DFT results

monoclinic Mg2HgZn3S6 [#8], point defect Sb(Zn) (site 3 of 3), sublattice concentration 1/9 by evGW0@r2SCAN -> calculated HOMO-LUMO energy gap ΔE_HL 1.410 eV
trigonal Mo4SSe5Te2 [#156], neutral point defect V(Mo) (site 4 of 4), 36 atoms per supercell by rev-vdW-DF2 -> calculated HOMO-LUMO energy gap ΔE_HL 0.000 eV
orthorhombic Sn4SeTe3 [#65], point defect P(Se), sublattice concentration 1/4 by DFT-LDA -> calculated HOMO-LUMO energy gap ΔE_HL 0.000 eV
orthorhombic ScCuZrSe4 [#74], point defect Ti(Sc), sublattice concentration 1/4 by HSEsol -> calculated HOMO-LUMO energy gap ΔE_HL 0.000 eV
Ruddlesden–Popper Sr3Ti2O7 [I4/mmm], Sb substituting for Ti, 1 in 8 by HSE06 hybrid DFT -> calculated HOMO-LUMO energy gap ΔE_HL 0.000 eV
monoclinic SrP3 [#12] by DFT (PBEsol) -> calculated HOMO-LUMO energy gap ΔE_HL 0.157 eV, calculated widest DOS gap near the Fermi level E_F 0.235 eV
hexagonal InGaO3 [P63/mmc], B substituting for Ga, 1 in 6 by DSH -> calculated HOMO-LUMO energy gap ΔE_HL 3.684 eV
tetragonal Al2S3 [#109], neutral point defect V(Al), 40 atoms per supercell by PBEsol+SOC -> calculated HOMO-LUMO energy gap ΔE_HL 0.575 eV